r²SCAN predicts that trigonal Ga2 Ni1 Pt3 Y2 (space group P3m1) has a resistivity times mean free path along worst axis of 21.6 ×10⁻¹⁶ Ω m².
r2SCAN+U shifted to the HSE06 gap predicts that Sr4MnRuO8 (space group Cmmm) has a refractive index at 589 nm (along a) of 2.45, a refractive index at 589 nm (along b) of 2.30 and a refractive index at 589 nm (along c) of 2.44.